Simulation summary

CO on the 0.25 ML fcc-O (2×2) precovered Pt(111) surface (associative (non-dissociative) adsorption at 0.94 nm⁻²) was studied in r2SCAN+rVV10 (remark: not checked against measurements; at best metastable, as a reacted form is lower in r2SCAN+rVV10; a bond of the surface opens), where its electronic adsorption energy ΔE_ads, exothermic negative equals -1.84 eV.
AlH3(ads) on RuAl(110) with Al/Ru termination was studied in rev-vdW-DF2 (remark: this method missed its lab check), where its adsorbate binding energy (negative = attractive) equals -3.89 eV and its formation energy using bulk aluminum and the gas-phase H2 molecule as references equals -2.51 eV.
Within rev-vdW-DF2, MoO2Cl2 on Cl-precovered Mo(321) (7.2 Cl/nm²) (periodic surface cell of 1.11 square nanometres) (remark: this method missed its lab check on clean surfaces; the layer rearranges into a higher form than its reference, and a lower one may exist) is found to have an adsorbate binding energy (negative = attractive) of -3.41 eV.
pyrrole adsorbed on Si(111), with one H on each top Si atom (associative (non-dissociative) adsorption at 0.87 nm⁻²) was studied in HSE06-D3//r2SCAN+rVV10 (remark: not checked against measurements), where its electronic adsorption energy ΔE_ads, exothermic negative equals -0.40 eV.